clean c-TaN(100) with a distorted structure, surface Ta atom (bonded to 4 N, and to N of the adsorbate; 0.6 Å below the adsorbate-free surface's top heavy atom) beside reacted trisilylamine (split into SiH2 (on N and Ta), 3 × H (on Ta) and H4NSi2 (on N and Ta)), θ = 0.65 nm⁻² by PBEsol ΔSCF on r2SCAN+rVV10 geometries (remark: its lab check passed, but had no case like this; the thin slab distorts; the surface is metastable, as it has a lower form; the slab is probably too thin, so it may be 0.4 eV off; other products may be lower) => Ta 4f7/2 binding energy shift relative to the substrate peak -0.45 eV